Simulation summary

1. barium magnesium lead sulfide BaMg2Pb3S6 (C2/m, monoclinic): PBEsol lowest optical phonon at the zone centre (negative if imaginary) 27.31 cm⁻¹
2. chromium tantalum carbide Cr2Ta2C3 (C2/m, monoclinic): r2SCAN lowest optical phonon at the zone centre (negative if imaginary) 128.9 cm⁻¹